First-principles data

LDA run on bcc Fe (Im-3m), -2.4% uniaxial strain along [111] finished: orbital magnetic moment μL of the most magnetic species = 0.055 μB, E(ε) − E(0) = 8.766 meV per atom, tension-positive uniaxial stress = -10.91 GPa
PBEsol run on FeMnMoZn (F-43m, No. 216), -4.5% (001) biaxial strain finished: orbital magnetic moment μL of the most magnetic species = 0.029 μB
PBEsol run on Al2GaMn (I4/mmm, No. 139) finished: orbital magnetic moment μL of the most magnetic species = 0.007 μB
PBEsol run on MgCoIrSn (F-43m) finished: orbital magnetic moment μL of the most magnetic species = 0.006 μB
PBEsol run on CoNiAgCu (Pmm2), -0.5% uniaxial strain along [001] finished: orbital magnetic moment μL of the most magnetic species = 0.121 μB, E(ε) − E(0) = 0.194 meV per atom, tension-positive uniaxial stress = -0.820 GPa
PBEsol run on Co3Nb (I4/mmm, No. 139), under 6 GPa pressure finished: orbital magnetic moment μL of the most magnetic species = 0.030 μB
r²SCAN run on CrIr3 (P63/mmc), +2.25% uniaxial strain along [0001] (remark: doubtful) finished: orbital magnetic moment μL of the most magnetic species = 0.072 μB, E(ε) − E(0) = 11.09 meV per atom, tension-positive uniaxial stress = 11.03 GPa
PBEsol run on B2 MnPd (Pm-3m), +1.2% biaxial strain in the (001) plane (remark: not the ground state) finished: orbital magnetic moment μL of the most magnetic species = 0.006 μB, direction-averaged in-plane stress σip (positive for tension) = -1.173 GPa
r²SCAN run on Mn4SiC2As (P-6m2) (remark: not the ground state; doubtful) finished: orbital magnetic moment μL of the most magnetic species = 0.007 μB
LDA run on Co3Fe2MnNi2 (P-4m2, No. 115) (remark: not the ground state; doubtful) finished: orbital magnetic moment μL of the most magnetic species = 0.054 μB, Voigt-Reuss-Hill Poisson ratio ν_VRH = 0.262, longitudinal sound speed in the polycrystalline material = 6.669 km/s, shear sound speed (polycrystalline) = 3.786 km/s, ΘD (elastic) = 578.9 K
PBEsol run on TaRuCoGa (F-43m), +2% biaxial strain in the (111) plane finished: orbital magnetic moment μL of the most magnetic species = 0.039 μB, E(ε) − E(0) = 13.50 meV per atom, direction-averaged in-plane stress σip (positive for tension) = 7.913 GPa
LDA run on Co2FeSi (Fm-3m, No. 225), +3% uniaxial deformation along [111] finished: orbital magnetic moment μL of the most magnetic species = 0.097 μB, E(ε) − E(0) = 9.052 meV per atom, tension-positive uniaxial stress = 9.361 GPa
PBEsol run on Mg6MnO8 (Fm-3m, No. 225), -0.5% uniaxial deformation along [001] (remark: doubtful: the differences between the cells may be largely numerical noise or rounding) finished: orbital magnetic moment μL of the most magnetic species = -0.016 μB
r²SCAN run on MnSn2 (I4/mcm, No. 140) (remark: doubtful) finished: orbital magnetic moment μL of the most magnetic species = 0.019 μB
PBEsol run on CoNiPd (Imm2, No. 44), (001) biaxial strain, ε∥ = +1.6%, ε⊥ = 0 finished: orbital magnetic moment μL of the most magnetic species = 0.088 μB, E(ε) − E(0) = 8.894 meV per atom, direction-averaged in-plane stress σip (positive for tension) = 7.312 GPa
r²SCAN run on Mn3Sn (P63/mmc, No. 194) (remark: doubtful) finished: orbital magnetic moment μL of the most magnetic species = 0.005 μB
LDA run on FeS (P-6m2, No. 187), under 6 GPa pressure (remark: not the ground state) finished: orbital magnetic moment μL of the most magnetic species = 0.061 μB
LDA run on CoCuNi (P3m1, No. 156) finished: orbital magnetic moment μL of the most magnetic species = 0.071 μB
WC run on GeMn3 (Pm-3m, No. 221), -1.5% uniaxial deformation along [001] finished: orbital magnetic moment μL of the most magnetic species = 0.025 μB, E(ε) − E(0) = 0.549 meV per atom, tension-positive uniaxial stress = -1.056 GPa
rVV10 run on FeMnPtTi (F-43m, No. 216), +1.5% (001) biaxial strain finished: orbital magnetic moment μL of the most magnetic species = 0.036 μB, E(ε) − E(0) = 2.791 meV per atom, direction-averaged in-plane stress σip (positive for tension) = 2.306 GPa
LDA run on MnTe (F-43m, No. 216) finished: orbital magnetic moment μL of the most magnetic species = 0.051 μB
LDA run on Fe2PtW (I-4m2, No. 119) finished: orbital magnetic moment μL of the most magnetic species = 0.069 μB
r2SCAN+rVV10 run on Ti2MnFeIr2Al2 (P-4m2), on the lattice of Hf2MnFeIr2Al2 (remark: doubtful) finished: orbital magnetic moment μL of the most magnetic species = 0.042 μB
WC run on CoPdRu2 (P4/mmm, No. 123) finished: orbital magnetic moment μL of the most magnetic species = 0.038 μB
rVV10 run on FeNbNi2 (P4/mmm, No. 123) finished: orbital magnetic moment μL of the most magnetic species = 0.057 μB
r²SCAN run on CuNi3Pt4 (P4/mmm, No. 123), +3% uniaxial deformation along [001] (remark: doubtful) finished: orbital magnetic moment μL of the most magnetic species = 0.040 μB, E(ε) − E(0) = 5.396 meV per atom, tension-positive uniaxial stress = 4.365 GPa
PBEsol run on Fe3Ge (Pm-3m), -2% uniaxial strain along [001] finished: orbital magnetic moment μL of the most magnetic species = 0.051 μB, E(ε) − E(0) = 1.162 meV per atom, tension-positive uniaxial stress = -1.550 GPa
PBEsol run on GaMnNiPd (I-4m2, No. 119), -1% (001) biaxial strain finished: orbital magnetic moment μL of the most magnetic species = 0.025 μB, E(ε) − E(0) = 1.610 meV per atom, direction-averaged in-plane stress σip (positive for tension) = -2.095 GPa
LDA run on CoPd2Zn (P4mm, No. 99) finished: orbital magnetic moment μL of the most magnetic species = 0.088 μB
r²SCAN run on GeMnRu (P63/mmc, No. 194), lattice parameters set to MnCoGe values (remark: doubtful) finished: orbital magnetic moment μL of the most magnetic species = 0.013 μB
r²SCAN run on CoCuMnV (Pmmm, No. 47) (remark: doubtful) finished: orbital magnetic moment μL of the most magnetic species = 0.016 μB, Voigt-Reuss-Hill Poisson ratio ν_VRH = 0.252, longitudinal sound speed in the polycrystalline material = 5.425 km/s, shear sound speed (polycrystalline) = 3.124 km/s, ΘD (elastic) = 450.1 K
r²SCAN run on MnTeS2 (R-3m), +1% biaxial strain in the (0001) plane (remark: doubtful) finished: orbital magnetic moment μL of the most magnetic species = 0.003 μB, E(ε) − E(0) = 1.500 meV per atom, direction-averaged in-plane stress σip (positive for tension) = 1.041 GPa